Computed values

## Mo(CH3C(CH2)(CH3)N)((CH3)3CN)(ads) → Mo((CH3)3CN)(ads) + CH3C(CH2)(CH3)N(ads) on Mo(321)
RPBE//rev-vdW-DF2 results
energy barrier for the surface reaction from the adsorbed initial state: 1.63 eV

## the reaction SiF2I2* → SiF2I* + I* on Ni/Si-terminated NiSi(111)
rev-vdW-DF2 results
remark: not checked against measurements
reaction energy E_rxn, non-interacting separate adsorbates: -1.69 eV

## isolated neutral Hg–Pb atom pair, lowest electronic state found, relative to the separate atoms
scalar-relativistic ωB97M-V results
remark: not checked against measurements; lacks spin-orbit coupling, which matters here
interatomic potential energy U(r) at r = 1.2 Å: 177.1 eV
interatomic potential energy U(r) at r = 1.3 Å: 116.8 eV
interatomic potential energy U(r) at r = 1.4 Å: 76.59 eV
interatomic potential energy U(r) at r = 1.5 Å: 50.10 eV
interatomic potential energy U(r) at r = 1.6 Å: 32.77 eV
interatomic potential energy U(r) at r = 1.8 Å: 13.86 eV

## AlN (amorphous), reaction Al-N + HF → Al-F + H-N of one molecule with one Al-N bond, at one 1.9 Å bond picked as typical, with the attacked Al bonded to 4 N, and the leaving N to 4 Al at angles of 112°, 116° and 121° to the bond, in the product
r2SCAN+rVV10 results
remark: a learned potential made the glass; other bonds change too; the molecule falls apart with no barrier; the attacked bond doesn't fully break
leaving-group distance d(Al–N_lg) at the attacked Al: 2.10 Å
distance between the attacked Al and the F of the molecule: 2.25 Å
separation between the incoming molecule's F and the transferred H: 2.80 Å
distance between the leaving N and the transferred H: 1.04 Å

## gas-phase dissociation CuCp(C2H4)⁺ → CuCp + C2H4⁺
ωB97M-V//ωB97X-D3(BJ) results
remark: not checked against measurements
dissociation energy D_0: 4.54 eV

## α-quartz SiO2(0001) with 9.7 geminal silanols per nm², etch step (*O)2Si(OH)2 + HF(g) → (*O)SiF(OH)2 + *OH (HF breaking the Si-O back bond), 1.44 nm² cell
rev-vdW-DF2//r2SCAN+rVV10 results
remark: not checked against measurements
reactant adsorption energy before reaction (negative means binding): -0.55 eV
energy change from the separated reactants to the product: 0.11 eV
reaction energy from the separated reactants to the product, at the best site found: -0.15 eV

## one Al atom adsorbed on Si(111) with each topmost Si atom capped by a single H
transition-state theory on PBEsol with r2SCAN+rVV10's prefactor results
remark: the same calculation in r2SCAN+rVV10 missed its lab check on barriers; the adatom is only metastable, as it can react with the surface
k_hop per path along the easiest direction (T = 25 °C): 1.2e+10 s⁻¹
k_hop per path along the easiest direction (T = 100 °C): 3.4e+10 s⁻¹

## cadmium-doped ZnO, hexagonal BN-like polymorph with planarity enforced, 8.33% cation-site doping, stress-free, one quasi-random Zn44Cd4O48 cell
r2SCAN+rVV10 results
remark: not checked against measurements
energy relative to the wurtzite-type (B4) structure: 103.7 meV per formula unit